DFT results

With r²SCAN, we obtain for a P4 Ru1 Si4(101) slab (space group P1, triclinic) (outermost layer Si, subsurface P, from the bulk band edges) an E$_{vac}$ − E$_{VBM}$ of 5.42 eV.
Calculations on the (0001) surface of Ba3P2S8 (space group P-3m1) (ending in Ba over 3 S, from the bulk band edges) with r2SCAN+rVV10 yield an E$_{vac}$ − E$_{VBM}$ of 4.31 eV.
With r²SCAN, we obtain for a S4 Si1 Sn1 Sr1(001) slab (space group P2$_{1}$/m, monoclinic) (outermost layer Sn, subsurface S, from the bulk band edges) an E$_{vac}$ − E$_{VBM}$ of 5.33 eV.
With HSE06, we obtain for an Ir2 P2 Sr1(10$\bar{1}$0) slab (space group P3$_{2}$21, trigonal) (outermost layer P, subsurface Sr, from the bulk band edges) an E$_{vac}$ − E$_{VBM}$ of 3.40 eV.
With HSE06, we obtain for a Cl5 K1 Sn2(101) slab (space group I4/mcm, tetragonal) (outermost layer half a plane of Cl, subsurface Cl and Sn, from the bulk band edges) an E$_{vac}$ − E$_{VBM}$ of 6.90 eV.
With r2SCAN+U, we obtain for a (001) slab of FeHP$_{2}$O$_{7}$ (iron(III) hydrogen pyrophosphate) (space group P2$_{1}$/c, monoclinic) (outermost layer H, subsurface Fe, from the bulk band edges) an E$_{vac}$ − E$_{VBM}$ of 9.77 eV.
Calculations on an Ag1 P1 S4 Zn1(010) slab (space group Pna2$_{1}$, orthorhombic) (outermost layer ZnS, subsurface S, from the bulk band edges) with HSE06 yield an E$_{vac}$ − E$_{VBM}$ of 6.82 eV.
Calculations on the (001) surface of Ce3CI5 (space group P-1) (ending in I over I and I, from the bulk band edges) with r²SCAN yield an E$_{vac}$ − E$_{VBM}$ of 4.05 eV.
With HSE06, we obtain for an ordered CaTe$_{0.2}$Se$_{0.8}$(110) slab (space group I4/m, tetragonal) (outermost layer half a plane of CaTe, subsurface CaSe, from the bulk band edges) an E$_{vac}$ − E$_{VBM}$ of 5.42 eV.
With HSE06, we obtain for the (021) surface of BaRh2Si9 (space group C2/c) (ending in Ba (out of BaRh) over Si, Rh (out of BaRh) and Si, from the bulk band edges) an E$_{vac}$ − E$_{VBM}$ of 3.15 eV.
With HSE06, we obtain for the (010) surface of Ir3Si5 (space group P21/c) (ending in Si over half a plane of Ir2Si2 and 2 Ir, from the bulk band edges) an E$_{vac}$ − E$_{VBM}$ of 5.30 eV.
Calculations on a N1 Na5 O4 W1(100) slab (space group Cmc2$_{1}$, orthorhombic) (outermost layer 2 Na, subsurface 2 O, from the bulk band edges) with r²SCAN yield an E$_{vac}$ − E$_{VBM}$ of 3.55 eV.
With r2SCAN+rVV10, we obtain for a (0001) slab of Na$_{2}$Se$_{2}$ (sodium diselenide) (space group P6$_{3}$/mmc, hexagonal) (outermost layer half a plane of Na, subsurface Se, from the bulk band edges) an E$_{vac}$ − E$_{VBM}$ of 3.57 eV.
With r2SCAN+U, we obtain for a pyrochlore Y$_{2}$Mn$_{2}$O$_{7}$(211) slab (outermost layer half a plane of YMn, subsurface 2 O, from the bulk band edges) an E$_{vac}$ − E$_{VBM}$ of 6.23 eV.
With r²SCAN, we obtain for a rhombohedral chromium sesquisulfide(11$\bar{2}$6) slab (outermost layer 3 S, subsurface Cr, from the bulk band edges) an E$_{vac}$ − E$_{VBM}$ of 5.93 eV.
Calculations on an Al1 O6 Sb1 V1(110) slab (space group P4$_{2}$nm, tetragonal) (outermost layer 3 O, subsurface Al$_{2}$V$_{2}$Sb$_{2}$O$_{6}$, from the bulk band edges) with r2SCAN+U yield an E$_{vac}$ − E$_{VBM}$ of 7.23 eV.